crystal & symmetry & system & theory & remark & result \\
\hline
L12 YAl$_{3}$ & - & - & SCAN & - & volume 19.1 Å³ per atom \\
GeSb2Te4 & - & sheet & DFT-LDA & doubtful & electron affinity 4.34 eV \\
Bi4AsO4Br & C2/m & -1% uniaxial strain along [100] & DFT (PBE) & - & lattice constant a 12.80 Å; lattice constant b 3.936 Å; lattice constant c 8.160 Å; density 8.777 g/cm³; mean distance to the nearest neighbour 2.435 Å; shortest distance from Br to its first shell of neighbours 3.353 Å \\
Hf$_{3}$Si$_{3}$P$_{8}$ & Imm2 & - & PET-MAD-S 1.6 (machine-learned potential) & - & formation energy -0.41 eV per atom \\